Computed values

compound & symmetry & system & method & result \\
\hline
monoclinic Au$_{7}$Ni$_{3}$ & C2/m & - & PBEsol & density of states within about 0.2 eV of the Fermi energy 0.773 states/eV per atom \\
monoclinic VAu$_{4}$ & C2/m & under biaxial strain of -0.8% in the (001) plane & PBEsol & computed bandgap 0.0 eV \\
tetragonal La$_{5}$Ag$_{4}$Sn & P4/mmm & - & PBEsol & V/N 27 Å³/atom \\
orthorhombic FeCo$_{4}$Pt$_{6}$Ni & Pmm2 & - & vdW-DF & magnetic moment per atom 1.1 Bohr magnetons per atom \\